First-principles data

| Compound | Case | Method | Remark | Result |
|---|---|---|---|---|
| chlorine-passivated silicon (001) surface with 2×1 periodicity | reaction SiH2(g) + Cl* → SiH2Cl* (insertion in a surface bond) at a surface Ge atom next to Ge, 2.36 nm² surface cell | ωB97M-V//r2SCAN+rVV10 with a CCSD(T) cluster correction | not checked against measurements; a lower path may exist | forward reaction barrier from the adsorbed state 0.04 eV; barrier for the reverse reaction 1.59 eV |
| AlN(0001) with a mixed 3:1 NH2:NH3 termination, one group on every top Al atom | reaction N-H* + Mo(C6H6)2 → N-Mo(C6H6)(C6H6·H)*, 1.00 nm² supercell | HSE06-D3(BJ)//r2SCAN+rVV10 | r2SCAN+rVV10 missed its lab check on barriers; a lower path may exist; the polar slab has an unscreened field | transition-state energy relative to the adsorbed state 3.67 eV |
| hydroxylated rutile SnO2(110), with 4.7 terminal OH and 4.7 bridging OH per nm² | reaction O-Sn(NMe2)3* + H2O → O-Sn(NMe2)2(OH)* + HNMe2 (co-reactant's ligand exchange; following O-H* + Sn(NMe2)4 → O-Sn(NMe2)3* + HNMe2; the grafted Sn is bonded to one O and one OH of the surface), 1.29 nm² cell | HSE06-D3(BJ)//r2SCAN+rVV10 | r2SCAN+rVV10 missed its lab check on barriers; a barrierless path may exist; a lower path may exist; sensitive to the slab's thickness | forward reaction barrier from the adsorbed state 1.02 eV; apparent barrier referenced to separated reactants 0.27 eV; reverse activation energy from the adsorbed products 0.50 eV |
| hydrogenated a-Si containing 10 atomic percent hydrogen (represented by H12Si108) | reaction Si-Si + H2 → Si-H + H-Si of one molecule with one Si-Si bond, mean value for 3 representative bonds | r2SCAN+rVV10 | barely checked against measurements; a learned potential made the glass; probably about 0.2 eV too low, to judge by coupled cluster on molecules | transition-state energy above the molecule's lowest state beside the bond 1.86 eV |
| GaN(0001):H | reaction H* + H* → H2(g) (recombinative desorption) at two neighbouring top atoms (B-H and Ga-H), 0.75 ML H coverage, 1.05 nm² surface cell | r2SCAN+rVV10 | this method missed its lab check on barriers | activation barrier 2.12 eV; reverse activation energy from the adsorbed products 0.40 eV |
| hydroxylated wurtzite ZnO(0001) with 5.6×10¹⁴ cm⁻² bridging OH groups | reaction O-ZnEt* + OH → O-Zn(OH)* + Et (ligand's substitution by a radical; following O-H* + ZnEt2 → O-ZnEt* + C2H6; the grafted Zn is bonded to one O and one OH of the surface), 1.08 nm² surface cell | RPBE//r2SCAN+rVV10 | not checked against measurements; no saddle was found; the polar slab has an unscreened field; the surface has already gained unpaired spins | forward reaction barrier from the adsorbed state 0.27 eV |
| (101)-oriented α-cristobalite SiO2 with surface Si–H species at an areal density of 4.9 nm⁻² | reaction Ru(tmm)(CO)3 → Ru(tmm)(CO)2* + CO (Ru(tmm)(CO)3 = tricarbonyl(trimethylenemethane)ruthenium), 1.63 nm² supercell | HSE06-D3(BJ)//r2SCAN+rVV10 | r2SCAN+rVV10 missed its lab check on barriers; a higher saddle may lie on the way | transition-state energy relative to the adsorbed state 1.88 eV; transition-state energy referenced to the reactants at infinite separation 1.38 eV |
| Cu2O(100) with a bridging OH density of 5.6 nm⁻², as a model of the native oxide on Cu | reaction O-H* + HfCl4 → O-HfCl3* + HCl, 1.43 nm² supercell | optB88-vdW//r2SCAN+rVV10 | r2SCAN+rVV10 missed its lab check on barriers | transition-state energy relative to the adsorbed state 0.86 eV; transition-state energy referenced to the reactants at infinite separation -0.68 eV |
| H-covered Si(001)-2×1, strained by +1.5% in its plane | reaction PH3(g) + H* → PH2* + H2(g) (exchange with a surface group; the two bonds swap partners) at a surface Si atom, 2.44 nm² cell | ωB97M-V//r2SCAN+rVV10 | not checked against measurements | forward reaction barrier from the adsorbed state 2.62 eV; apparent barrier referenced to separated reactants 2.31 eV; reverse activation energy from the adsorbed products 2.56 eV; overall energy barrier including desorption (largest rise from any state to a later one) 2.62 eV |
| a-Si2N2O with NH2, OH and NH surface densities of 1.7, 3.4 and 3.4 nm⁻² | reaction N-H* + Hf(NEtMe)4 → N-Hf(NEtMe)3* + HNEtMe (Hf(NEtMe)4 = tetrakis(ethylmethylamido)hafnium), 1.18 nm² supercell | r2SCAN+rVV10 | this method missed its lab check on barriers; crowded by its periodic images; its edge-sharing tetrahedra may be unusually reactive; one patch of a glass that a learned potential made; the slab has a lower form | transition-state energy relative to the adsorbed state 0.33 eV; transition-state energy referenced to the reactants at infinite separation -1.02 eV |
| amorphous MoO3 with 4.1 × 10¹⁴ OH/cm² (model of Mo native oxide) | reaction O-H* + HfCl4 → O-HfCl3* + HCl, 1.46 nm² supercell | ωB97M-V//r2SCAN+rVV10 | r2SCAN+rVV10 missed its lab check on barriers; one patch of a glass that a learned potential made | transition-state energy relative to the adsorbed state 0.67 eV; transition-state energy referenced to the reactants at infinite separation -0.44 eV |
| clean GaN(000-1)-2×2 with Ga adatoms | reaction AlCl3(g) → AlCl2* + Cl* (dissociative adsorption; AlCl2 goes to the N rest atom and Cl to the Ga adatom) at an adatom and the nearest rest atom (bare Ga and bare N), 1.05 nm² cell | RPBE//r2SCAN+rVV10 | r2SCAN+rVV10 missed its lab check on barriers | forward reaction barrier from the adsorbed state 0.43 eV; apparent barrier referenced to separated reactants -2.54 eV; barrier for the reverse reaction 1.04 eV |